Simulation summary

formula & case & functional & remark & result \\
\hline
amorphous InGaZnO4 & Ga atom (neighbours O at 1.75, 1.76 and 1.79 Å; nearest metal Ga at 3.04 Å; 2.08 Å from the defect) at an O vacancy (charge +2; the missing O was bonded to 2 Ga and 1 Zn; nearest metals Zn at 1.9 Å, Ga at 2.1 Å, Ga at 2.7 Å, In at 3.6 Å and Ga at 3.8 Å) & DFT-r2SCAN & not checked against measurements; a learned potential made the glass; includes a lasting rearrangement of the glass; without the cell's charged background, about 0.2 eV higher per unit of positive charge; with the core hole its sign may differ & initial-state ΔBE(Ga 1s) vs. the Ga mean in the defect-free film 0.81 eV; ΔEB(Ga 1s, initial state) with respect to the same site in the defect-free cell 0.71 eV \\
amorphous In-Ga-Zn oxide (In:Ga:Zn = 5:1:6) & In atom (bonded to 6 O; 3.76 Å from the defect) at an O vacancy holding one H (charge +1; as H on metal; the missing O was bonded to 1 In, 1 Ga and 1 Zn; nearest metals Ga at 1.8 Å, Zn at 2.0 Å, In at 2.5 Å, Zn at 3.3 Å and In at 3.8 Å) & DFT-r2SCAN & not checked against measurements; a learned potential made the glass; without the cell's charged background, about 0.2 eV higher per unit of positive charge; with the core hole its sign may differ & initial-state ΔBE(In 1s) vs. the In mean in the defect-free film 0.01 eV; ΔEB(In 1s, initial state) with respect to the same site in the defect-free cell -0.05 eV \\